First-principles data

cubic TiN (Fm-3m, #225), (100) cleavage through a layer of substitutional V on Ti sites, 1 V per 4 primitive 2D cells (2.79 nm⁻²), neutral cell, 2.12 Å interlayer gap at the cut, mixed Ti/N termination on both sides, V at the relaxed free surface after fracture by r²SCAN → QTAIM atomic charge q(V) 1.56 e, d_min(V-N) 1.997 Å, vertical position of V with respect to the outermost host atom (positive outward) -0.17 Å, magnetic moment on the V atom 1.52 μ_B